Calculated properties

compound & symmetry & functional & formation energy per atom [eV per atom] \\
\hline
RbCuS2O8 & P-1 & r²SCAN & -1.4 \\
Al2Ga2Rh3 & R-3m & r²SCAN & -0.8 \\
MnHf6Ge2 & P-62m & r²SCAN & -0.4 \\
AgNpO5Se & P-1 & r²SCAN & -1.8 \\